amorphous InGaZnO4 of low density (5.24 g/cm³), O atom (of those within 4 Å) whose 1s level changes most at an O vacancy holding one H (charge +1)
functional: HSE06 ΔSCF on r2SCAN geometries
remark: not checked against measurements; a learned potential made the glass; without the cell's charged background, about 0.2 eV higher per unit of positive charge; some sites aren't minima in HSE06; some sites include a lasting rearrangement of the glass
average O 1s binding energy shift of 24 sites with respect to the O average in the defect-free film: 0.23 eV
lowest of 24 site-resolved oxygen 1s binding-energy shifts, with the oxygen mean in the defect-free film taken as zero: -0.92 eV
highest O 1s core-level shift among 24 sites, relative to the mean O 1s binding energy of the defect-free film: 1.09 eV
O 1s XPS binding energy shift from the oxygen average of the defect-free film, mean of the 5 sites coordinated to 1 Ga and 2 Zn: 0.27 eV
average O 1s binding energy shift of the 6 O atoms coordinated by 1 In, 1 Ga and 1 Zn, with respect to the O average in the defect-free film: 0.24 eV

monoclinic HfO2(001) film on an amorphous SiO2 substrate, O atom (bonded to 4 Hf at 2.07 to 2.79 Å; 1.9 Å from the defect's centre; 2.2 Å into the monoclinic HfO2 from the interface) at an O vacancy (charge +2; 1.5 Å into the monoclinic HfO2 from the interface) in a stack
functional: PBEsol ΔSCF on HSE06 geometries
remark: atoms' shifts narrowly missed their lab check; one small model of the interface
O 1s core-electron binding energy (CEBE) minus its mean inside the monoclinic HfO2 without the defect: 1.14 eV
O 1s core-level shift in the initial-state approximation, referenced to the average over interior sites of defect-free m-HfO2: 1.25 eV
core-hole screening contribution to the O 1s binding energy shift, referenced to the average over interior sites of defect-free m-HfO2: -0.11 eV

amorphous Ga-Zn oxide (Ga:Zn = 2:1), O atom (of those within 4 Å) whose 1s level changes most at an O vacancy (charge +2)
functional: HSE06 ΔSCF on r2SCAN geometries
remark: not checked against measurements; a learned potential made the glass; without the cell's charged background, about 0.2 eV higher per unit of positive charge; some sites include a lasting rearrangement of the glass
average O 1s binding energy shift of 6 sites with respect to the O average in the defect-free film: 0.36 eV
lowest of 6 site-resolved oxygen 1s binding-energy shifts, with the oxygen mean in the defect-free film taken as zero: 0.01 eV
highest O 1s core-level shift among 6 sites, relative to the mean O 1s binding energy of the defect-free film: 1.12 eV

alpha-aluminum oxide (space group R-3c), Al-site Ga complexed with O-site F, charge +1, atom: O with 3 Al at 1.88 to 1.98 Å and 1 Ga at 1.89 Å, 1.9 Å from the defect
functional: PBEsol ΔSCF on r2SCAN geometries
remark: such values missed their lab check
ΔBE(O 1s) vs. defect-free bulk: 0.64 eV

wurtzite gallium nitride, Ga-site Sn complexed with N-site O, charge 0, atom: O with 3 Ga at 1.89 to 1.91 Å, part of the defect
functional: HSE06 ΔSCF on r2SCAN geometries
remark: such values missed their lab check
O 1s XPS chemical shift vs. O on the N site (q = +1): -2.05 eV

amorphous indium gallium zinc oxide with an atomic ratio of In:Ga:Zn = 2:1:1, O atom (neighbours Zn at 1.87 Å (which has 4 O), In at 2.16 Å (6 O), In at 2.25 Å (5 O), In at 2.26 Å (5 O); 2.75 Å from the defect) at an O vacancy (charge +2; the missing O was bonded to 3 In and 1 Zn; nearest metals In at 2.2 Å, In at 2.2 Å, In at 2.4 Å, Zn at 2.9 Å and In at 3.6 Å)
functional: r2SCAN ΔSCF
remark: not checked against measurements; a learned potential made the glass; includes a lasting rearrangement of the glass; without the cell's charged background, about 0.2 eV higher per unit of positive charge
O 1s core-level shift (CLS) from the mean O binding energy in the pristine film: 0.60 eV

α-cristobalite SiO2(101) surface with 4.9 single silanol groups per nm², O atom (in C2H7HfO3Zn; bonded to H, Hf and Zn) of the adsorbed product of the step Hf-O-H* + ZnEt2 → Hf-O-ZnEt* + C2H6 (earlier: HfCl4 binds at O-H and loses Cl as HCl, then H2O replaces the grafted group's Cl with OH, releasing HCl (three times)), adsorption density 0.61 nm⁻²
functional: HSE06 ΔSCF on r2SCAN+rVV10 geometries
remark: not checked against measurements; the product may have lower forms
O 1s CLS relative to O coordinated to 2 H in an isolated H2O molecule: -2.00 eV

bare Si(100), with buckled dimers (p(2×2)), O atom (bonded to N, and to Si of the surface) of intact adsorbed Co(CO)3(NO), coverage 0.85 per nm²
functional: PBEsol ΔSCF on r2SCAN+rVV10 geometries
remark: not checked against measurements; less sure, as electrons probably drifted into a level that the hole pulls down
O 1s core-level shift with respect to N-bound O in gaseous Co(CO)3(NO): -3.96 eV

amorphous indium-zinc oxide (2:1 In:Zn), O atom (of a hydroxyl; neighbours Zn at 2.05 Å (which has 4 O), In at 2.21 Å (6 O), Zn at 2.30 Å (5 O); H at 0.996 Å; 1.0 Å from the defect) at interstitial H (charge +1; as a hydroxyl; nearest metals Zn at 2.4 Å, In at 2.7 Å, In at 2.7 Å, Zn at 2.8 Å and In at 2.9 Å)
functional: LAK ΔSCF on r2SCAN geometries
remark: a learned potential made the glass; includes a lasting rearrangement of the glass; without the cell's charged background, about 0.2 eV higher per unit of positive charge
O 1s core-level shift (CLS) from the mean O binding energy in the pristine film: 1.45 eV

bixbyite In2O3 (space group Ia-3), Ga on In's site next to interstitial O, charge +2, on the In site with 6 O at 2.13 to 2.23 Å, atom: O with 2 O at 1.45 to 1.46 Å and 1 Ga at 1.94 Å, part of the defect
functional: PBEsol ΔSCF on r2SCAN geometries
remark: such values missed their lab check; less sure, as charge may have moved towards the hole
ΔBE(O 1s) vs. defect-free bulk: 5.84 eV

amorphous HfO2/amorphous InGa3Zn2O8 heterostructure, O atom (bonded to 3 Hf at 2.10 to 2.12 Å; 1.7 Å into the amorphous HfO2 from the interface) in a stack
functional: PBEsol ΔSCF on HSE06 geometries
remark: atoms' shifts narrowly missed their lab check; one small model of the interface; includes this model's interface dipole
O 1s binding energy shift relative to the average inside the amorphous InGa3Zn2O8: -0.41 eV
O 1s binding-energy shift in the initial-state approximation, referenced to the mean line inside the amorphous InGa3Zn2O8 layer: -0.45 eV
ΔBE(O 1s) from final-state screening (vs. a-InGa3Zn2O8 interior average): 0.04 eV

amorphous Al2O3/amorphous SiO2 heterostructure, O atom (bonded to 2 Si at 1.77 to 1.79 Å and 1 Al at 1.91 Å; 4.6 Å from the defect's centre; 0.4 Å into the amorphous Al2O3 from the interface) at an O vacancy (charge +2; 0.6 Å into the amorphous Al2O3 from the interface) in a stack
functional: PBEsol ΔSCF on HSE06 geometries
remark: atoms' shifts narrowly missed their lab check; one small model of the interface
O 1s core-electron binding energy shift (ΔCEBE), zeroed at the interior average of the amorphous Al2O3 film without the defect: 2.83 eV
initial-state component of the O 1s binding-energy shift, referenced to the average peak position inside the pristine a-Al2O3: 2.89 eV
final-state shift ΔEFS(O 1s) vs. the mean line inside a-Al2O3 without the defect: -0.06 eV

amorphous HfO2/amorphous InGaZn4O7 heterostructure, O atom (bonded to 2 Zn at 1.99 to 2.04 Å and 2 In at 2.22 to 2.29 Å; 6.0 Å into the amorphous InGaZn4O7 from the interface) in a stack
functional: PBEsol ΔSCF on HSE06 geometries
remark: atoms' shifts narrowly missed their lab check; one small model of the interface
O 1s binding energy shift relative to the average inside the amorphous InGaZn4O7: -0.46 eV
O 1s binding-energy shift in the initial-state approximation, referenced to the mean line inside the amorphous InGaZn4O7 layer: -0.29 eV
ΔBE(O 1s) from final-state screening (vs. a-InGaZn4O7 interior average): -0.17 eV

rutile SnO2 (space group P42/mnm), Si on Sn's site, charge 0, atom: O with 1 Si at 1.88 Å and 2 Sn at 2.11 Å, 1.9 Å from the defect
functional: PBEsol ΔSCF on r2SCAN geometries
remark: such values missed their lab check
ΔBE(O 1s) vs. defect-free bulk: -0.10 eV

Si(001) channel with Al-doped HfO2/SiO2 as gate dielectric, O atom (bonded to 2 Si at 1.61 Å with an angle of 141°; 3.0 Å into the amorphous SiO2 from the Si/SiO2 interface at the channel's upper face) in a stack
functional: PBEsol ΔSCF on HSE06 geometries
remark: atoms' shifts narrowly missed their lab check; one small model of the interface
O 1s core-level shift relative to the mean binding energy inside the amorphous SiO2 on the channel's top face: -0.10 eV
O 1s core-level shift in the initial-state approximation, relative to the average for atoms inside the amorphous SiO2 covering the top face of the channel: -0.16 eV
final-state (FS) part of the oxygen 1s photoemission shift, measured from the average line inside the amorphous SiO2 atop the channel: 0.06 eV

bare monoclinic HfO2(001), O atom (bonded to H and C, and to 2 Hf of the surface; donating an H bond to O) of intact adsorbed MeOH, coverage 0.95 per nm²
functional: PBEsol ΔSCF on r2SCAN+rVV10 geometries
remark: not checked against measurements; the surface is metastable, as it has a lower form; at best metastable, as a reacted form is lower
chemical shift ΔEb of the O 1s binding energy relative to O bound to H and C in gaseous methyl alcohol: 0.23 eV